{"compound": "Nb2VRh", "space_group": "P4/mmm", "system": "+4.5% biaxial strain in the (001) plane, other dimensions held", "method": "GGA-PBEsol", "remark": "without LO-TO splitting", "maximum zone-center phonon frequency (no LO-TO splitting) [cm-1]": 242}
{"compound": "CsRbInGaO4", "space_group": "I-4", "system": "pressurized to 9 GPa", "method": "DD-r²SCANH+SOC", "calculated band-gap energy [eV]": 5.64}
{"compound": "LaZnCu4", "space_group": "F-43m", "method": "HSE", "N(E) within ~0.2 eV of EF [states/eV per atom]": 0.389, "Hill-averaged shear modulus GH [GPa]": 31.46, "isotropic Young's modulus in the Voigt–Reuss–Hill (VRH) scheme [GPa]": 84.15, "elastic stiffness constant C11 [GPa]": 118.4, "elastic stiffness constant C12 [GPa]": 70.11, "elastic stiffness constant C44 [GPa]": 37.56}
{"compound": "K4H2O2BrCl", "space_group": "Pm", "method": "r²SCAN", "volume per atom [Å3/atom]": 22.0}
{"compound": "ZrSnPt3Se10", "space_group": "P3m1", "system": "pressurized to 6 GPa", "method": "optB88-vdW", "N(E) within ~0.4 eV of EF [states/eV per atom]": 0.208}
{"compound": "Ir10CoNi", "space_group": "I4/mmm", "method": "HSE", "remark": "doubtful", "formation energy per atom [eV/atom]": -0.02}
{"compound": "CsKBr2", "space_group": "R-3m", "method": "BLYP+D3", "formation energy per atom [eV/atom]": -2.45}
{"compound": "Th3As4", "space_group": "R-3m", "method": "GGA-PBEsol", "volume per atom [Å3/atom]": 26.1}